| formula | symmetry | system | theory | formation enthalpy [eV/atom] | experiment |
|---|---|---|---|---|---|
| AgTa3S6 | P63/mcm, hexagonal | - | r2SCAN+rVV10 | -1.08 | - |
| Rb5Ti4O6F9 | C2/m, monoclinic | - | HSE06 | -3.14 | - |
| Tm11Sb2Te20 | P2/m, monoclinic | - | r2SCAN+rVV10 | -1.35 | - |
| Li3Ag2Sc3In2O10 | P-3m1, trigonal | - | r²SCAN | -2.41 | - |
| Ti7V2Sn2C8 | P-3m1, trigonal | - | r²SCAN | -0.78 | - |
| Co3MnSe2S6 | R-3 | - | r²SCAN | -0.45 | - |
| Pt2Si3 | P-6m2, hexagonal | - | r²SCAN | -0.44 | - |
| La6Nd4Ir23 | C2/m, monoclinic | - | r²SCAN | -0.67 | - |
| Cs2Y10Ta2O21 | P21/m, monoclinic | - | r2SCAN+rVV10 | -3.56 | - |
| Ti4Ag2SiC2 | P63/mmc, hexagonal | - | r²SCAN | -0.63 | - |
| copper(I) antimonide | P21/c, monoclinic | - | PBEsol | 0.07 | Cu3Sb (phase not stated): formation enthalpy = -2.5 kcal/mol (298 K) |
| MgGa2SiN4 | I-42m, tetragonal | - | r2SCAN+rVV10 | -1.03 | - |
| Ti2InO | P63/mmc | - | r2SCAN+rVV10 | -1.48 | - |
| Cs2CuVTe4 | C2/c | no spin | r2SCAN+rVV10 | -0.77 | - |
| Na2Ba4O5 | R-3m, rhombohedral | - | r2SCAN+rVV10 | -2.42 | - |
| Na6LiAl3Ge2O12 | Pc | - | r²SCAN | -2.39 | - |